amorphous HfO2 with 6.7 OH per nm², reaction Hf(NMe2)4 → HfC8H24N4(H)* (in which the surface's O-H bond parts, with what it took from the surface in brackets; Hf(NMe2)4 = tetrakis(dimethylamido)hafnium) at a full inhibitor layer of (dimethylamino)dimethyl(3,3,3-trifluoropropyl)silane (bound by SiMe2(C2H4CF3)(NMe2) + H* → SiC5H10F3* + C2H7N; 1.7 per nm²), 1.19 nm² cell; rev-vdW-DF2//r²SCAN+rVV10 (remark: not checked against measurements; a product has no bond to the surface, and might desorb; one patch of a glass that a learned potential made); energy change of reaction from isolated reactants to adsorbed products -0.14 eV